First-principles data

## hafnium zirconate [Pc], titanium replacing hafnium next to yttrium replacing zirconium (Ti_Hf–Y_Zr), ordered alloy phase
HSE06 results
remark: the host may rearrange around Ti_Hf–Y_Zr(+1); shallow levels aren't counted
max. stable charge state: 1 e

## rutile TiO2 [P42/mnm], vacancy of Ti next to interstitial H
HSE06 results
remark: sensitive to the host's soft mode; the host may rearrange around v_Ti–H_i(+1); shallow levels aren't counted
max. stable charge state: 1 e